First-principles data

Crystal & Space group & System & Functional & Remark & Result \\
\hline
hexagonal germanium telluride (GeTe) & P6_3/mmc & - & rVV10 & doubtful & DOS near EF (about ±0.4 eV) 0.151 states/eV per atom \\
hexagonal V10Sn3Si3 & P-62m & -1.2% biaxial strain in the (10-10) plane & PBEsol & - & DOS near EF (about ±0.4 eV) 0.846 states/eV per atom; E_strained − E_unstrained 3.892 meV/atom; avg. in-plane stress (+ = tension) -3.418 GPa \\
Sn4Se5Te3 & P3m1 & - & PBE+D3(BJ) & - & DOS near EF (about ±0.4 eV) 0.508 states/eV per atom \\
orthorhombic palladium monosilicide (PdSi) & Pnma & on the lattice of NiSi & revTPSS & - & DOS near EF (about ±0.4 eV) 0.202 states/eV per atom \\
trigonal ZrNb4VN6 & P3m1 & at 4 GPa & LDA & - & DOS near EF (about ±0.4 eV) 0.531 states/eV per atom \\
monoclinic Hf3CN2 & C2/m & - & PBEsol & - & DOS near EF (about ±0.4 eV) 0.251 states/eV per atom \\
monoclinic Nb5O12 & C2 & - & PBE & doubtful: the average over energy may be far from the value at the Fermi level itself, and can even change the other way & DOS near EF (about ±0.4 eV) 0.264 states/eV per atom \\
orthorhombic Al3O4 & Imma & - & r2SCAN & - & DOS near EF (about ±0.4 eV) 0.170 states/eV per atom \\
In2AlN3 & C2/m & on the lattice of Y2AlN3 & PBE & - & DOS near EF (about ±0.4 eV) 0.049 states/eV per atom \\
orthorhombic Mo2VReS8 & Pmm2 & +3% biaxial strain in the (010) plane & r2SCAN & - & DOS near EF (about ±0.4 eV) 0.358 states/eV per atom \\
spinel nickel cobalt sulfide & - & +1.6% uniaxial strain along [110] & PBEsol & - & DOS near EF (about ±0.4 eV) 0.522 states/eV per atom; E_strained − E_unstrained 1.556 meV/atom; applied uniaxial stress (σ > 0 for tension) 2.430 GPa \\
Co2IrNiAs2 & P-62m & +2% biaxial strain in the (0001) plane, other dimensions held & PBE & - & DOS near EF (about ±0.4 eV) 0.911 states/eV per atom; spin polarisation near the Fermi level -48.66 %; maximum spin magnetic moment on a single atom 0.609 μB; E_strained − E_unstrained 12.98 meV/atom; avg. in-plane stress (+ = tension) 7.626 GPa \\
TaV4WC6 & P-6 & +0.8% biaxial strain in the (0001) plane & r²SCAN+rVV10 & - & DOS near EF (about ±0.4 eV) 0.838 states/eV per atom \\
cubic ZnFeCr4S8 & F-43m & - & r2SCAN & not the ground state; doubtful & DOS near EF (about ±0.4 eV) 0.210 states/eV per atom; spin polarisation near the Fermi level -90.13 % \\
trigonal Mo3VS4Se4 & P3m1 & +1% biaxial strain in the (0001) plane & PBE+D3(BJ) & - & DOS near EF (about ±0.4 eV) 0.143 states/eV per atom; spin polarisation near the Fermi level -21.66 %; maximum spin magnetic moment on a single atom 0.786 μB; E_strained − E_unstrained 2.613 meV/atom; avg. in-plane stress (+ = tension) 2.293 GPa \\
chromium ditelluride (CrTe2) & - & ultrathin sheet & PBEsol & - & DOS near EF (about ±0.4 eV) 0.435 states/eV per atom; maximum spin magnetic moment on a single atom 2.539 μB \\
cubic CsTe2O6 & Fd-3m & - & LDA & - & DOS near EF (about ±0.4 eV) 0.066 states/eV per atom \\
Pb2FeNbO6 & Fm-3m & spins alternating (001) planes & PBEsol & doubtful & DOS near EF (about ±0.4 eV) 0.357 states/eV per atom \\
hP12-tungsten diboride & - & - & PBEsol & - & DOS near EF (about ±0.4 eV) 0.272 states/eV per atom \\
Re4S5SeTe2 & P3m1 & - & PBE & - & DOS near EF (about ±0.4 eV) 0.747 states/eV per atom \\
monoclinic TaNb2C3 & C2/m & Immm order & PW91 & - & DOS near EF (about ±0.4 eV) 0.357 states/eV per atom \\
BiNbTe4 & P21/m & at 1 GPa & rev-vdW-DF2 & - & DOS near EF (about ±0.4 eV) 0.641 states/eV per atom \\
orthorhombic NbHfP & Pnma & - & PBE & - & DOS near EF (about ±0.4 eV) 0.543 states/eV per atom \\
trigonal Co2Ni2Cu4Al7 & P3m1 & -3.6% biaxial strain in the (0001) plane & PBE & - & DOS near EF (about ±0.4 eV) 0.661 states/eV per atom; spin polarisation near the Fermi level -46.49 %; maximum spin magnetic moment on a single atom 1.362 μB; avg. in-plane stress (+ = tension) -10.82 GPa \\
cupric oxide (CuO) & - & ultrathin sheet & revPBE & - & DOS near EF (about ±0.4 eV) 0.503 states/eV per atom \\
orthorhombic HfIr3Rh3As4 & Amm2 & - & PBEsol & - & DOS near EF (about ±0.4 eV) 0.510 states/eV per atom \\
monoclinic AuCu5Sn6 & C2/m & - & PBE & - & DOS near EF (about ±0.4 eV) 0.385 states/eV per atom \\
orthorhombic Mo2VN3 & Pmn2_1 & - & PBE & - & DOS near EF (about ±0.4 eV) 0.521 states/eV per atom \\
monoclinic CuZn2O3 & Cm & - & r²SCAN+rVV10 & doubtful & DOS near EF (about ±0.4 eV) 0.324 states/eV per atom; spin polarisation near the Fermi level -75.53 % \\
hexagonal La5Pb3 & P6_3/mcm & +1.2% biaxial strain in the (0001) plane & PBE & - & DOS near EF (about ±0.4 eV) 1.144 states/eV per atom; E_strained − E_unstrained 3.156 meV/atom; avg. in-plane stress (+ = tension) 1.070 GPa \\
orthorhombic Ca2Ir2O5 & Pbam & - & r2SCAN & - & DOS near EF (about ±0.4 eV) 0.523 states/eV per atom \\
tetragonal Mg3PdAu8 & P-4m2 & on the lattice of Mg3PdCu8 & revPBE & - & DOS near EF (about ±0.4 eV) 0.244 states/eV per atom \\